At the DFT-r2SCAN level, CoRu3 [P-6m2, #187] shows an average frequency weighted by the Co partial VDOS of 179 cm^-1 and an average frequency weighted by the Ru partial VDOS of 199 cm^-1.
According to r2SCAN+rVV10, 2H-stannic sulfide [P-3m1, #164] (at T = 300 K) has a third- to second-order force ratio F_3/F_2 in percent at classical thermal displacements of 16, a % of heat-carrying phonon scattering from 4ph processes of 4 and a percentage of κ_lat carried by phonon coherences of 1.